Task: estimate the SevenNet-0+D3(BJ) (machine-learned potential) result for Kr in P6₃/mmc, No. 194.
Answer: energy relative to fcc -0.01 meV per atom